Computed values

| formula | symmetry | theory | result |
|---|---|---|---|
| thallium(I) metavanadate | Cm, monoclinic | DFT (r2SCAN) | ε$_{∞}$ 6.29 |
| TlPbOF | Pmc2$_{1}$, orthorhombic | r2SCAN+rVV10 | magnetization M 0.00 μ_B/atom |
| Hg$_{3}$SnF$_{6}$ | Pbca, orthorhombic | a learned potential, on a structure that the potential relaxed and DFT didn't | MLIP-relaxed volume (no DFT relaxation) 19.97 Å³/atom; MLIP formation energy (MLIP-relaxed structure, no DFT relaxation) -1.817 eV/atom; ML-potential decomposition energy (negative if stable, structure relaxed by the potential and not by DFT) 41 meV atom⁻¹ |
| LiLuTl$_{2}$ | Fm-3m, cubic | DFT (r2SCAN) | K 50 GPa; modulus of elasticity in shear 25 GPa; Young's modulus (Y) 65 GPa |
| Na$_{2}$ZnGeSe$_{4}$ | I-4, tetragonal | r2SCAN+rVV10 | magnetization M 0.00 μ_B/atom |
| K2Hg(SO3)2 | R-3m | DFT (r2SCAN) | magnetization M 0.00 μ_B/atom |
| NiBi$_{2}$ | C2/m, monoclinic | DFT (r2SCAN) | theoretical density 10.94 g/cm3; energy relative to competing phases 21 meV atom⁻¹; cohesive energy 3.05 eV/atom; N(E$_{F}$) 0.46 per eV per atom |
| Hf2Ti2Cu | I4/mmm | r2SCAN+rVV10 | theoretical density 9.50 g/cm3; cohesive energy 5.49 eV/atom; N(E$_{F}$) 0.975 per eV per atom |